| Crystal | Symmetry | System | Functional | Remark | Calculated energy gap [eV] |
|---|---|---|---|---|---|
| RbAuS | Cmcm, No. 63 | keeping the CsAuS lattice | r²SCAN0 | - | 3.76 |
| Mg2Co3Ga | R-3m, No. 166 | +2% equibiaxial strain in (0001) | DFT-r2SCAN | - | 0.00 |
| Ca2H2O2ClBr | P3m1 | on the lattice of Pb2H2O2ClBr | DFT-PBEsol | - | 4.06 |
| ScLi2Sb | P4/mmm, No. 123 | - | DFT-HSE06 | - | 0.00 |
| LaTaGe | P4/nmm | - | DFT-HSE06 | - | 0.00 |
| Ta4Pt | R-3m | - | DFT-HSE06 | - | 0.00 |
| MgCu2GeTe4 | I-42m, No. 121 | - | DFT-PBEsol | doubtful: the gap is so narrow that the bands may be crossed or inverted | 0.09 |
| CaGeTe2 | R-3m | - | DFT-HSE06 | - | 2.09 |